Computed values

Calculations on a (111) slab of Ca₆Mg₂O (Fm3̄m, cubic) (11.7 Å film) with DFT-PBEsol yield a surface energy of 0.6 J/m².

Calculations on a (001) slab of Ag₂ClF₂ (Fddd, orthorhombic) (9.5 Å film) with DFT-r2SCAN yield a surface energy of 0.3 J/m².

With DFT-r2SCAN, we obtain for the (10-10) surface of Mg3Pd4Al2 (P-3m1) (11.3 Å film) a surface energy of 1.4 J/m².

Calculations on the (11-20) surface of Pt2PdNi3 (P3m1) (6.7 Å film) with DFT-PBEsol yield a surface energy of 2.2 J/m².

Calculations on a (100) slab of CdSn₄Se₅ (I4/mmm, tetragonal) (8.4 Å film) with SCAN+rVV10 (remark: doubtful: it includes the strain energy of another functional's geometry) yield a surface energy of 0.3 J/m².

With DFT (LDA), we obtain for a (010) slab of Mg₂GeO₄ (Pbam, orthorhombic) (18.0 Å film) (remark: doubtful: it includes the strain energy of another functional's geometry) a surface energy of 1.5 J/m².

With HISS, we obtain for a (112̄0) slab of BaMgAsH (P3m1, trigonal) (4.5 Å film) (remark: doubtful: it includes the strain energy of another functional's geometry) a surface energy of 0.7 J/m².

Calculations on a (001) slab of MgZrTiO₅ (C2/m, monoclinic) (10.2 Å film) with rMS-RPBEl yield a surface energy of 1.3 J/m².

With mBEEF, we obtain for a (110) slab of CsIF (I4/mmm, tetragonal) (12.3 Å film) (remark: doubtful: it includes the strain energy of another functional's geometry) a surface energy of 0.1 J/m².

Calculations on a (101̄0) slab of TaW₆ (R3̄, rhombohedral) (10.3 Å film) with DFT-HSE06 (remark: doubtful: it includes the strain energy of another functional's geometry) yield a surface energy of 3.9 J/m².

Calculations on a (101̄0) slab of YCuIn (P6̄2m, hexagonal) (19.3 Å film) with PET-MAD-S 1.6 (machine-learned potential) yield a surface energy of 1.4 J/m².

With DFT-r2SCAN, we obtain for a (112̄0) slab of LaIrZn (P6̄m2, hexagonal) (10.8 Å film) a surface energy of 1.2 J/m².

Calculations on a (101̄0) slab of Zr₂Ni₄GaSb (P3̄m1, trigonal) (7.1 Å film) with DFT-PBEsol yield a surface energy of 2.4 J/m².

With DFT-HSE06, we obtain for a (001) slab of Hf₂CuSi₄ (Cmcm, orthorhombic) (7.3 Å film) (remark: doubtful: it includes the strain energy of another functional's geometry) a surface energy of 1.9 J/m².

Calculations on a (100) slab of Ti₂MoAl₃ (Cmmm, orthorhombic) (4.1 Å film) with DFT-r2SCAN yield a surface energy of 1.8 J/m².

Calculations on a (101) slab of MoNi₄ (I4/m, tetragonal) (11.9 Å film) with DFT-HSE06 (remark: doubtful: it includes the strain energy of another functional's geometry) yield a surface energy of 2.8 J/m².

With SOGGA, we obtain for a (100) slab of AgInGeO₄ (I4̄, tetragonal) (10.8 Å film) (remark: doubtful: it includes the strain energy of another functional's geometry) a surface energy of 0.7 J/m².

With DFT-HSE06, we obtain for a (100) slab of MnNiCu₂ (I4̄m2, tetragonal) (3.6 Å film) (remark: doubtful: it includes the strain energy of another functional's geometry) a surface energy of 1.5 J/m².

Calculations on a (110) slab of Ti₂CrCo (P4/mmm, tetragonal) (10.4 Å film) with MACE-MPA-0 (machine-learned potential) yield a surface energy of 2.0 J/m².

With DFT-r2SCAN, we obtain for a (110) slab of Ru₃CoNiAl₅ (P4mm, tetragonal) (4.2 Å film) (remark: doubtful: it includes the strain energy of another functional's geometry) a surface energy of 2.4 J/m².

Calculations on a (100) slab of ordered In₀.₄Ga₀.₆As₀.₆Sb₀.₄ (Imm2, orthorhombic) (4.2 Å film) with DFT-HSE06 (remark: doubtful: it includes the strain energy of another functional's geometry) yield a surface energy of 0.4 J/m².

With PET-MAD-S 1.6 (machine-learned potential), we obtain for a (010) slab of ordered Cs₀.₄Li₀.₆At (C2/m, monoclinic) (4.8 Å film) a surface energy of 0.1 J/m².

Calculations on a (101) slab of Nb₄GaSb₂ (I4/mcm, tetragonal) (6.7 Å film) with DFT-HSE06 (remark: doubtful: it includes the strain energy of another functional's geometry) yield a surface energy of 1.9 J/m².

With DFT-HSE06, we obtain for a (112̄0) slab of Ti₄AlGeN₂ (P6̄m2, hexagonal) (4.5 Å film) (remark: doubtful: it includes the strain energy of another functional's geometry) a surface energy of 2.2 J/m².

Calculations on a (100) slab of Pt₄ZnAl₃ (I4/mmm, tetragonal) (4.0 Å film) with DFT-HSE06 (remark: doubtful: it includes the strain energy of another functional's geometry) yield a surface energy of 1.6 J/m².

With PET-OMAD-S (machine-learned potential), we obtain for the (010) surface of InGa4NAs4 (Cm) (3.9 Å film) a surface energy of 0.4 J/m².

Calculations on a (001) slab of inverse perovskite Ba₃GeO (Pnma, orthorhombic) (11.2 Å film) with DFT-PBEsol yield a surface energy of 0.5 J/m².

With DFT-r2SCAN, we obtain for a (100) slab of Cd₂HgTe₃ (Pmn2₁, orthorhombic) (6.9 Å film) a surface energy of 0.2 J/m².

Calculations on a (001) slab of Ag₈Cu (P1̄, triclinic) (18.3 Å film) with EAM (force field) yield a surface energy of 1.1 J/m².

With HISS, we obtain for a (110) slab of Ca₃ZrPd₄ (P4/mmm, tetragonal) (9.6 Å film) (remark: doubtful: it includes the strain energy of another functional's geometry) a surface energy of 0.8 J/m².

Calculations on a (101̄1) slab of Mo₂Al (P3̄m1, trigonal) (11.0 Å film) with HSE12s (remark: doubtful: it includes the strain energy of another functional's geometry) yield a surface energy of 2.7 J/m².

With DFT-HSE06, we obtain for the (110) surface of ScPd5Zn4 (P4/mmm) (4.5 Å film) (remark: doubtful: it includes the strain energy of another functional's geometry) a surface energy of 1.1 J/m².